First-principles data

We ran ωB97M-V/C-PCM//B3LYP-D4 on the reaction of HF with Si(GeH3)(OH)2–GeH3 (model compound for SiGe) that cleaves the Si–Ge linkage in aqueous solution (4 further explicit waters, etchant at 1 mol/L, associative path) (remark: this method missed its lab check; in ωB97M-V/SMD it lies below a neighboring minimum, so is no barrier from that side) and found that its Gibbs free energy of TS3 (H transfer) relative to the separated reactants at 25 °C is 41.9 kJ/mol.
When SiFI on Si-terminated Mo5Si3(110) is calculated with r2SCAN+rVV10//rev-vdW-DF2 (remark: the same calculation in rev-vdW-DF2 missed its lab check), the formation energy relative to HF(g), SiH4(g), HI(g) and H2(g) is -3.14 eV.
When a Fe_B center in HfB2 in No. 191 is calculated with r2SCAN, the net Bader charge of iron is -0.74 e, the local magnetic moment on Fe is 1.45 μB, the relaxation volume is 10.8 Å^3 and the nearest Fe–B separation is 1.92 Å.
We ran HSE06-D3(BJ)//r2SCAN+rVV10 on the ligand transfer O* + BBr3 → O-BBr2* + Br*, which hands Br to a top Y atom (originally bonded to 5 O) on clean bixbyite Y2O3(111) (1.94 nm² cell) (remark: not checked against measurements; the ligand ends on another atom) and found that its ΔE (separated reactants → product, best site) is -4.71 eV.
When a bilayer of SnSSe (Se-Sn-S from the bottom) on GaSe in AbbA BcA stacking (sites lettered from the bottom, anions in capitals, strained to a common lattice) is calculated with HSE06 on r2SCAN+rVV10 geometries (remark: not checked against measurements), the VBM relative to the vacuum level above (at 0.21 of the way from Γ to K) is -6.576 eV, the proportion of the valence-band-edge state localised in layer 1 from the bottom is 89 %, the proportion of the valence-band-edge state localised in layer 2 from the bottom is 11 %, the conduction band edge at M with respect to the vacuum level above the slab is -5.206 eV, the proportion of the conduction-band-edge state localised in layer 1 from the bottom is 3 % and the proportion of the conduction-band-edge state localised in layer 2 from the bottom is 97 %.
When the pre-reactive complex for gas-phase ligand exchange between Ga(C2H5)(CH3)2 and Al(CH3)3 to form Ga(CH3)3 and Al(C2H5)(CH3)2 (singlet) is calculated with ωB97M-V//ωB97X-D3(BJ) (remark: not checked against measurements), the ΔH(298 K) relative to separated reactants is -60.7 kJ/mol.
When a Ca_Al center in ordered AlSb0.75As0.25 in No. 215 (an ordered alloy) is calculated with r2SCAN+rVV10, the net atomic charge of Ca from Bader analysis, defect charge state 0 is 1.40 e and the net atomic charge of Ca from Bader analysis, defect charge state -1 is 1.40 e.
When wurtzite GaN with Be on 16.7% of the cation sites and Ge on 16.7% of the cation sites (stress-free, one quasi-random Ga32Be8Ge8N48 cell) is calculated with r2SCAN+rVV10 (remark: not checked against measurements), the ε⊥(0) relative to c at fixed strain is 9.94 and the low-frequency dielectric constant for E ∥ c, clamped cell is 10.94.
We ran r2SCAN+rVV10//rev-vdW-DF2 on the formation of Ni(CH2CHCH2)(CH2CHCH)* and H* from Ni(CH2CHCH2)2* on the Al/Ni-terminated NiAl(110) slab with CH2CHCH2 preadsorbed at a surface density of 2.1 nm⁻² (0.94 nm² cell) (remark: the same calculation in rev-vdW-DF2 missed its lab check on clean surfaces' barriers) and found that its forward activation barrier from the adsorbed reactant is 0.80 eV.
When the gas-phase ligand exchange NbCp(CO)4 + AlCl3 → NbCl(CO)4 + AlCpCl2 is calculated with ωB97X-D3(BJ), the Nb–C bond distance (reacting bond, first reactant) is 2.38 Å, the Nb–C Mayer bond order in the first reactant (reacting bond) is 1.92, the Hirshfeld charge q_Nb in reactant 1 is 0.33 e, the Al–Cl interatomic distance for the bond undergoing reaction in the second reactant is 2.07 Å, the BO_Mayer(Al–Cl) of the reacting bond in reactant 2 is 1.27 and the Hirshfeld charge at the Al center of the second reactant is 0.54 e.
When gaseous Ti(OMe)4(OMe2) (name: (dimethyl ether)tetramethoxotitanium) is calculated with G0W0@ωB97X-D3(BJ)//ωB97X-D3(BJ) (remark: not checked against measurements), the EB of occupied level 7 (numbered from the HOMO, degenerate levels grouped) is 14.3 eV, the EB of occupied level 8 (numbered from the HOMO, degenerate levels grouped) is 14.4 eV, the EB of occupied level 9 (numbered from the HOMO, degenerate levels grouped) is 14.8 eV, the EB of occupied level 10 (numbered from the HOMO, degenerate levels grouped) is 14.9 eV, the EB of occupied level 11 (numbered from the HOMO, degenerate levels grouped) is 14.9 eV and the EB of occupied level 12 (numbered from the HOMO, degenerate levels grouped) is 15.1 eV.
When a Mn_Ti center in anatase (TiO2) (charge -1, spin 2, about D2d symmetry, nucleus: O with 1 Mn at 1.90 Å and 2 Ti at 1.95 Å, 1.9 Å from the atom with the most spin, mean of 2 alike) is calculated with HSE06, the isotropic ¹⁷O hyperfine constant A_iso is -0.05 MHz, the anisotropic part b of the ¹⁷O hyperfine interaction (A∥ = a_iso + 2b) is 2.18 MHz, the eQV_zz/h at the ¹⁷O nucleus is 2.79 MHz, the ηQ is 0.46, the net spin within the atom's Voronoi cell is -0.005 electrons and the p-orbital spin population in the atom's PAW sphere is -0.017 electrons.
We ran r2SCAN ΔSCF on r2SCAN+rVV10 geometries on an N atom (in C11H24HfN3; bonded to 2 C and Hf; N-C 1.45 Å, N-Hf 2.03 Å) of reacted HfCp(NMe2)3 (turned into C11H24HfN3 (with H from the slab, on O)) on β-Si3N4(0001) with 6.0 OH and 6.0 NH per nm² (coverage 0.67 per nm²) (remark: its lab check passed, but had no case like this; the surface is metastable, as it has a lower form; other products may be lower) and found that its N 1s binding energy (referenced to the vacuum level of the adsorbate-free surface, calibrated to one measured line) is 402.92 eV, its ΔBE(N 1s) vs. the substrate peak is 0.10 eV, its initial-state contribution to the N 1s core-level shift relative to the substrate peak is -0.14 eV and its ΔBE_final(N 1s) vs. substrate peak is 0.24 eV.
We ran binary-encounter-Bethe (BEB) theory on G0W0 levels//ωB97X-D3(BJ) on gaseous GeOBr (name: bromooxogermanium) (remark: not checked against measurements) and found that its total ionisation cross section σ_ion for 12 eV electrons is 0.255 Å², its total ionisation cross section σ_ion for 15 eV electrons is 1.61 Å², its total ionisation cross section σ_ion for 20 eV electrons is 3.77 Å², its total ionisation cross section σ_ion for 30 eV electrons is 6.52 Å², its total ionisation cross section σ_ion for 50 eV electrons is 8.62 Å² and its total ionisation cross section σ_ion for 70 eV electrons is 8.96 Å².
We ran HSE06-D3(BJ)//r2SCAN+rVV10 on the reaction Zr* + F* + SiH4(g) → ZrH* + SiH3F(g) at a top Zr atom (originally bonded to 6 F) on amorphous ZrF4 (1.39 nm² cell) (remark: not checked against measurements; one site of one small amorphous model) and found that its ΔE_rxn for the ligand-uptake step is 0.77 eV.
We ran r2SCAN on HSE06 geometries on the W_Hf-O_i associate in ordered Hf0.5Zr0.5O2 in No. 7 (polar orthorhombic phase, Hf and Zr in alternate (001) planes, charge +1, spin 1/2, about C1 symmetry, nucleus: Zr with 8 O at 2.13 to 2.46 Å, 4.4 Å from the atom with the most spin) (remark: not checked against measurements; this charge is never the stable one) and found that its ⁹¹Zr nuclear quadrupole coupling constant (NQCC) is 14.8 MHz.
We ran HSE06 ΔSCF on an O atom (bonded to 3 Al at 1.79 to 1.99 Å; 2.6 Å from the defect's centre; 1.6 Å into the amorphous Al2O3 from the interface at the N face (000-1) of GaN) at interstitial H (charge -1; 3.2 Å into the amorphous Al2O3 from the interface at the N face (000-1) of GaN) in a stack of Al2O3 on (0001)-oriented GaN (remark: atoms' shifts narrowly missed their lab check; one small model of the interface; the glass has partly ordered; includes a wider rearrangement of the stack) and found that its XPS binding-energy shift of O 1s from the same atom's defect-free value is -0.81 eV.
When an As dangling bond (backed by two Ga and one As) near the interface of Al2O3 on As-terminated GaAs(001) (1.2 Å into the GaAs from interface 1, the upper As-terminated (001) face of GaAs against Al2O3, total charge 0, reaction: As• + HF → As-F + H) is calculated with LC-ωPBE (remark: one path at one site in one model; the dangling bond's spin starts on another atom; the released atom ends up bonded, not free; an end point may not be fully relaxed; more than one step, with one saddle converged; not checked against measurements), the energy at the top of the minimum-energy path relative to the unreacted neutral dangling bond and isolated HF is 1.88 eV.
When a surface O atom (bonded to 2 Al, and to Si of the adsorbate; level with the adsorbate-free surface's top heavy atom; one of 2 alike) beside the adsorbed product of the step O-H* + O-SiHCl2* → (O)2SiHCl* + HCl (earlier: SiHCl3 binds at O-H and loses Cl as HCl) on surface-hydroxylated (0001) α-Al2O3 (areal density of bridging OH = 15.3 nm⁻²) (coverage 0.73 per nm²) is calculated with r2SCAN on r2SCAN+rVV10 geometries (remark: the product may have lower forms), the Bader charge on O in the ground state is -1.64 e, the Bader charge on core-ionised O, counting the hole's positive charge is -0.94 e and the full span of initial-state O 1s XPS shifts within the set of like atoms (highest − lowest) is 0.12 eV.
When the reaction H2(g) + Cl* → H* + HCl(g) (exchange with a surface group; the molecule's H atom bonds to the surface group's Cl atom, and the rest of the molecule stays on the surface) at a surface Al atom on otherwise clean (110)-oriented AlSb surface (a neighbouring Sb bears H, 1.61 nm² cell) is calculated with transition-state theory on HSE06-D3(BJ)//r2SCAN+rVV10 (remark: not checked against measurements), the lg(r/s⁻¹) per free surface site, gas → TS, 1 Torr, 400 °C is -8.8, the lg(r/s⁻¹) per free surface site, gas → TS, 1 Torr, 550 °C is -6.4 and the lg(r/s⁻¹) per free surface site, gas → TS, 1 Torr, 700 °C is -4.8.
We ran r2SCAN+rVV10 on a single Co adatom on Cu(111) with Sb in a quarter of its top layer (remark: the added element's arrangement is assumed) and found that its adatom–surface-atom exchange energy is -0.929 eV.
We ran r2SCAN on amorphous W2N with one W atom replaced by Be (mean over sites) (remark: not checked against measurements; a learned potential made the glass; only 2 sites gave a value; sites were chosen for an easy hop of the host's atom) and found that its dopant–vacancy pair binding energy, adjacent W vacancy, positive if attractive is 0.12 eV and its relative activation energy for vacancy hopping vs W (barrier difference less binding) is -1.09 eV.
When the Ba_Hf-Nb_Hf associate in baddeleyite-type HfO2 (charge -2, spin 1/2, about C1 symmetry, nucleus: O with 1 Nb at 1.92 Å, 1 Hf at 1.98 Å and 1 Ba at 2.37 Å, 1.92 Å from the atom with the most spin) is calculated with HSE06, the ¹⁷O A-tensor eigenvalue of smallest magnitude is -0.20 MHz, the intermediate-magnitude principal value of the ¹⁷O hyperfine tensor is 3.32 MHz, the ¹⁷O principal hyperfine coupling constant (largest in magnitude) is 5.25 MHz and the core contribution to the ¹⁷O Fermi contact term is -1.33 MHz.
We ran LAK on r2SCAN geometries on an O atom (bonded to 2 In and 1 Zn; 3.17 Å from the defect) at interstitial H (charge +1; as a hydroxyl; nearest metals In at 2.6 Å, In at 2.7 Å, In at 2.8 Å, Zn at 3.0 Å and In at 3.1 Å) in non-crystalline In-Zn oxide of metal composition In:Zn = 1:1 (remark: such values missed their lab check; a learned potential made the glass) and found that its oxygen-17 quadrupolar coupling C_Q is 2.26 MHz.
When one triplet O2 molecule in glassy Hf2Si2O5N2 (at one cell's lowest site, centred 2.44 Å from the nearest atom of the undisturbed glass, closest contact O to O 2.64 Å, at rest) is calculated with r2SCAN+rVV10 (remark: a learned potential made the glass; the search can miss sites where the gas takes an electron or reacts), the net AIM charge on the molecule is -0.05 e, the spin moment on the molecule normalized to the free-molecule value is 0.98, the molecular bond length is 1.223 Å, the largest single-atom displacement of the glass network is 0.20 Å and the E_strain (glass) is 0.10 eV.
We ran ωB97X-D3(BJ) on gaseous AlCl2(hmds) (name: (bis(trimethylsilyl)amido)dichloroaluminium) and found that its distance from central Al to ligand Cl is 2.089 Å, its Al–N distance is 1.762 Å, its θ_Cl-Al-Cl is 116 degrees and its θ_Cl-Al-N is 122 degrees.
We ran rev-vdW-DF2 on Ni(CO)2(a) → Ni(CO)(a) + CO(a) at the Al-terminated Ni2Al3(10-11) surface (remark: this method puts whole depositions too far uphill) and found that its reaction energy for separately adsorbed reactants and products is 0.27 eV.
When Pca2₁ ZrO2 with 6.25% Y on cation sites and 3.12% Cl on anion sites (stress-free, one quasi-random Zr30Y2O62Cl2 cell, uniform polarization reversal with oxygen crossing the cation planes, through Pbcm) is calculated with HSE06 on r2SCAN+rVV10 geometries (remark: not checked against measurements), the ferroelectric switching barrier is 134.1 meV per formula unit.
We ran r2SCAN+rVV10 on the band of the bend of OH bonded to In and Zn (the higher in wavenumber of 2 such; one mode per cell) at the reacting site before the step O-H* + O-SiH2(NEt2)* → (O)2SiH2* + HNEt2 (earlier: SiH2(NEt2)2 binds at O-H and loses NEt2 as HNEt2) on amorphous InGaZnO4 with 6.9 OH per nm² (1.2 nm² cell) (remark: not checked against measurements; one small patch, and a learned potential made the glass) and found that its out-of-plane IR intensity per cell is 0.0 km/mol.
When an O atom (neighbours Ga at 1.82 Å (which has 3 O), Zn at 1.97 Å (4 O), In at 2.26 Å (6 O); 1.74 Å from the defect) at an O vacancy (charge 0; the missing O was bonded to 1 In, 1 Ga and 1 Zn; nearest metals Ga at 1.4 Å, Zn at 2.0 Å, In at 2.0 Å, In at 3.3 Å and Zn at 3.4 Å) in amorphous oxide with a metal composition of In:Ga:Zn = 2:3:1 (1 eV broadening, energy scale calibrated to ZnO's measured peak) is calculated with r2SCAN with half a core hole (remark: such values missed their lab check; a learned potential made the glass), the position of the 5th of 5 absorption peaks at the O K edge is 546.7 eV.
We ran r2SCAN+rVV10 on polar orthorhombic (Pca21) Hf0.5Zr0.5O2 with Tb on 18.8% of the cation sites and compensating vacancies on 4.69% of the O sites (stress-free, one quasi-random Hf13Zr13Tb6O61 cell, uniform polarization reversal through the tetragonal structure) (remark: not checked against measurements; the polar phase is strongly distorted; a more distorted form of the stress-free polar phase is lower; the tetragonal structure is distorted; the reversed state isn't stable) and found that its barrier for reaching the tetragonal structure is 5.3 meV per formula unit.
We ran ωB97X-D3(BJ) on gaseous CoCp(PMe3) (name: (cyclopentadienyl)(trimethylphosphine)cobalt) and found that its Hirshfeld charge on Co is 0.02 e, its net Hirshfeld charge on the C₅H₅ ligand is -0.24 e, its Hirshfeld group charge on the Me3P ligand is 0.22 e, its Hirshfeld spin density on Co is 1.87, its Hirshfeld spin on Cp is 0.11 and its sum of Hirshfeld atomic spin populations over the PMe3 ligand is 0.03.